NiCs₂BrCl₅ [I4mm, No. 107], point defect I_Cl (site 1 of 2), 5% I-doped / DFT-r2SCAN / lattice constant a 7.455 Å / lattice constant c 9.912 Å / mean distance from the doped site to its nearest neighbour 2.620 Å / change in volume per atom 1.275 %